Calculated properties

WSnS3Se (Imm2), (110) surface, 5.1 Å film
functional: r²SCAN+SOC
workfunction: 5.24 eV

(100) BaMg₂Ge₂ surface (I4/mmm), t_film = 9.2 Å
functional: r²SCAN
workfunction: 3.04 eV

V4CrIr5 (P4/mmm), (101) surface, 10.7 Å film
functional: HSE
workfunction: 4.34 eV

Ba₂TaAs₃, slab cut parallel to the (100) plane, thickness: approx. 13 Å, indexing: ordered cell
functional: BLYP
workfunction: 2.02 eV

(101̄1) TiAu₃Zn₃ surface (R3̄), t_film = 11.0 Å
functional: GGA-PBEsol
workfunction: 4.53 eV

(101) MgSc₄Al₅ surface (P4/mmm), t_film = 9.3 Å
functional: HSE
workfunction: 3.66 eV

(0001) Mg₃Pd₄Al₂ surface (P3̄m1), t_film = 8.4 Å
functional: HSE
workfunction: 3.27 eV

(100) Nb₄VGa₃ surface (I4/mcm), t_film = 10.1 Å
functional: HISS
workfunction: 4.25 eV